[revPBE] AlCu3 [P21/m, No. 11], neutral Cu monovacancy (V_Cu) (next to 5 Al and 7 Cu), supercell of 32 atoms: electronic DOS in a window of about ±0.4 eV centered on the Fermi energy = 0.285 states/eV per atom
[GGA-PBEsol] half-Heusler PtYSb, substitutional Co on the Pt site (Co_Pt), 1 of 16 replaced: unit-cell parameter a = 6.515 Å, doped-site bond distance d_avg, averaged over the 8 nearest neighbours = 2.737 Å, relative change in mean atomic volume = -0.662 %
[rSCAN] Sn2TiS2Se4 [P3m1, No. 156], substitutional Nb on the Sn site (Nb_Sn) (next to 6 S), 25% Nb-doped (remark: doubtful: the moment doesn't fit the electron count, so bands are partly filled on this k-mesh): net spin magnetic moment per cell = 0.823 μ_B, largest local spin magnetic moment μ_spin = 0.601 μ_B
[PBE0@PBE] hexagonal La2O2S [P-3m1, No. 164], (11-20)-oriented surface, 10.2-Å-thick slab: calculated VBM–CBM gap = 4.4 eV
[GGA-PBE] SnPb4Se4Te [R3m, No. 160], (11-20)-oriented surface, 8.7-Å-thick slab (remark: doubtful: it includes the strain energy of another functional's geometry): surface energy γ = 0.2 J/m²
[DFT-LDA] Ag3Cu3In2 [Pmm2]: calculated VBM–CBM gap = 0.0 eV
[GGA-PBE] Si3GeC2 [Cc, No. 9], (010)-oriented surface, 5.0-Å-thick slab (remark: doubtful: it includes the strain energy of another functional's geometry): surface energy γ = 1.3 J/m²
[DFT-LDA] TcAgO4 [I41/a, No. 88], neutral Ag-on-Tc antisite (Ag_Tc), 24-atom supercell, referenced to the pure elements: formation energy = 10.0 eV
[rev-vdW-DF2] GeSb2Te4 [R3m, No. 160], 2D sheet, number of layers: 1 (remark: doubtful): CBM depth below vacuum = 4.4 eV
[r2SCAN meta-GGA] AlMnO3 [P-1, No. 2]: largest local spin magnetic moment μ_spin = 3.190 μ_B
[PET-OMat-S (machine-learned potential)] CsBaI3 [Pnma], (010) surface, 10.5 Å film: surface energy γ = 0.1 J/m²
[HSE06@PBE] chalcopyrite InLiTe2, (110)-oriented surface, 11.5-Å-thick slab: CBM depth below vacuum = 3.7 eV